Computed values

crystal, symmetry, case, functional, remark, result
non-crystalline In–Ga–Zn oxide with [In]:[Ga]:[Zn] = 1:2:1, -, "In atom (bonded to 6 O; 3.89 Å from the defect) at interstitial H (charge -1; as H on metal; nearest metals Zn at 1.6 Å, Ga at 1.8 Å, In at 3.1 Å, Ga at 3.2 Å and Ga at 3.2 Å)", r2SCAN, "such values missed their lab check, which had only other elements; a learned potential made the glass; usually not the lowest form at this charge; the sign means little, as η is near 1", quadrupole coupling C_Q of ¹¹⁵In 176 MHz; field-gradient asymmetry η 0.97
rhodium aluminide, Pm-3m, shear displacement by [001] across the (110) plane, r2SCAN, -, slip vector length 2.979 Å
reaction Ir(acac)* + O* → Ir(CH3C(O)CC(CH3)O)* + OH* on Ir(111), -, acac: acetylacetonate, rev-vdW-DF2, this method puts whole depositions too far uphill, reaction energy (each species adsorbed separately) 0.07 eV
polar o-phase (Pca21) ZrO2 (111) film with 10 layers of metal ions and vacuum on both sides, -, "P along c, adsorption of 1 OH⁻ on the P+ surface and 1 H⁺ on the P− surface per 46 Å²", r²SCAN+rVV10, not checked against measurements, effective coordination number in cation layer 7 (counted from the polarization's positive face) 6.8; effective coordination number in cation layer 8 (counted from the polarization's positive face) 6.8; effective coordination number in cation layer 9 (counted from the polarization's positive face) 6.7; effective coordination number in cation layer 10 (counted from the polarization's positive face) 5.8
a-Al2O3 slab with 7.2 surface OH per nm², -, "reaction Mo(C6H6)2 → Mo(C6H6)* + C6H6 at a full inhibitor layer of acetic acid (bound by AcOH + OH* → C2H3O2* + H2O; 5.4 per nm²), less one molecule per cell,, supercell area 1.11 nm², p_gas = 10 Pa", transition-state theory on HSE06-D3(BJ)//r²SCAN+rVV10, not checked against measurements; a lower path may exist; a structure isn't fully relaxed; an unconfirmed saddle; one patch of a glass that a learned potential made; the reference layer relaxed to a lower form; the separated products may be too high; the slab has a lower form; with estimated vibrations, "log10 of the net rate per site in s⁻¹, ignoring competing reactions (150 °C) -24.1; log10 of the net rate per site in s⁻¹, ignoring competing reactions (250 °C) -18.8; log10 of the net rate per site in s⁻¹, ignoring competing reactions (350 °C) -15.3"
Mn + Zr system (two neutral atoms in free space), -, "lowest electronic state found, relative to the separated-atom limit", scalar-relativistic MP2, "not checked against measurements; far from CCSD(T), as second order isn't enough", interaction energy (1.2 Å apart) 26.69 eV
(111) BaF2 surface, -, "reaction Ba* + F* + CH4(g) → Ba(CH3)* + HF(g) at a top Ba atom (originally bonded to 7 F), in-plane supercell area: 1.48 nm2", rev-vdW-DF2//r²SCAN+rVV10, not checked against measurements, reaction energy of the ligand's uptake 3.13 eV
amorphous InGaZnO4, -, "O atom (bonded to 1 In, 1 Ga and 2 Zn at 1.93 to 2.15 Å), defect-free, quenched sample 3", HSE06 on r²SCAN geometries, such values missed their lab check; a learned potential made the glass, quadrupole coupling C_Q of ¹⁷O 2.76 MHz